orthorhombic Fe₂GaMnNi₄ (No. 38) | r²SCAN (remark: doubtful: the cell and its end members may not have kept one structure) | enthalpy of mixing ΔH_mix from the P-6m2 end members MnFe₆Ga and MnNi₆Ga -50.36 meV per atom